Formula  Symmetry  System  Method  Result
PtCo$_2$RuSi$_8$  P4/mmm, #123  -  DFT-PBEsol  density of states within about 0.4 eV of the Fermi level 0.335 states/eV per atom
Fe$_3$Co$_3$Mg$_2$C$_2$  P$\bar{4}$m2, #115  -  DFT-PBEsol  net moment 0.51 μB/atom
Hf$_2$BiKO$_6$  Amm2, #38  -  DFT-r2SCAN  mean electron mass 1.14 m_e
ordered Sn$_{0.5}$Si$_{0.5}$Se$_2$  C2, #5  -  HSE06@PBE  theoretical smallest direct gap 1.794 eV
SrHfZn6Ge3  P-6  -0.8% biaxial strain in the (0001) plane  DFT-PBEsol  lattice constant a 7.413 Å; lattice constant c 3.999 Å; density 7.647 g/cm³; mean distance to the nearest neighbour 2.592 Å; shortest distance from Zn to its first shell of neighbours 2.489 Å; longest distance from Zn to its first shell of neighbours 2.925 Å
CdI2-type stannic selenide  -  -  DFT (LDA)  elastic constant C33 42.39 GPa; elastic constant C44 15.63 GPa
ordered W$_{0.25}$Mo$_{0.75}$S$_2$  -  freestanding sheet, +3% uniaxial strain along the shortest lattice vector  HSE06@PBE  electron affinity 4.03 eV
Cd$_3$HgS$_2$Se$_2$  Pmm2, #25  -  DFT-r2SCAN  density 5.774 g/cm³; mean distance to the nearest neighbour 2.585 Å; lattice constant a 4.263 Å; lattice constant b 4.265 Å; lattice constant c 12.02 Å; mean distance from the Cd site to its 4 nearest neighbours 2.604 Å
dicesium trisulfide (Cs$_2$S$_3$)  Cmc2$_1$, #36  -  PW91  hole mass (harmonic mean over directions) 3.394 m_e
Zr$_2$PbBaO$_6$  Amm2, #38  (001) biaxial strain, ε$_∥$ = +4.5%, ε$_⊥$ = 0  DFT-PBEsol  mean distance to the nearest neighbour 2.198 Å; shortest distance from Zr to its first shell of neighbours 2.071 Å; longest distance from Zr to its first shell of neighbours 2.224 Å
Ba2CaReS6  I4/m  -3% uniaxial strain along [001], other dimensions held  rev-vdW-DF2  density of states within about 0.2 eV of the Fermi level 0.472 states/eV per atom
CsNO  Amm2  -  DFT (LDA)  volume 19.0 Å³/atom